Calculated properties

According to r²SCAN+rVV10, ferroelectric t-KNbO3(001) (P4mm) between (001)-oriented rhodium plates with no voltage across them (16 cation planes thick, ending in NbO2 below and KO above, fcc Rh strained to fit the film, abrupt single-domain model, polarized toward the top interface, at the interface that the polarization points away from) (remark: not checked against measurements) has a number of contacts per unit area between film O and electrode Rh atoms of 12.7 per nm², a shortest O(film)–Rh(electrode) distance of 2.07 Å, an average O(film)–Rh(electrode) contact distance of 2.08 Å, a number of contacts per unit area between film Nb and electrode Rh atoms of 25.4 per nm², a shortest Nb(film)–Rh(electrode) distance of 2.91 Å and an average Nb(film)–Rh(electrode) contact distance of 2.91 Å.